1. Cu12Cd6Sn5MoTe17Se6Br (space group P1, No. 1): r²SCAN+rVV10 bulk modulus 49 GPa
2. Sn5Te6 (space group P-1, No. 2): r2SCAN bulk modulus 34 GPa
3. Ba6SrCuSn8O24 (space group Amm2, No. 38): PBEsol bulk modulus 144 GPa
4. HgBeF4 (space group I41/a, No. 88): r2SCAN bulk modulus 105 GPa
5. Ti4GaC3Sb (space group R3m, No. 160): r2SCAN bulk modulus 161 GPa
6. Hf2Hg (space group I4/mmm, No. 139): r2SCAN bulk modulus 123 GPa
7. Lu2Ge2O7 (space group P21, No. 4): r2SCAN bulk modulus 164 GPa
8. FeCo3B2 (space group Fmm2, No. 42): r2SCAN bulk modulus 272 GPa